Formula, Space group, Method, net magnetic moment μ [μB/atom]
CoTh5Se4, #87, r2SCAN, 0.0